Ca3Zn2Ga [#123], +0.5% equibiaxial strain in (100) by PBEsol → volume 24 Å³ per atom
TaMoRu3Rh3 [#187] by HSE06 (remark: doubtful: it includes the strain energy of another functional's geometry) → formation energy -0.4 eV per atom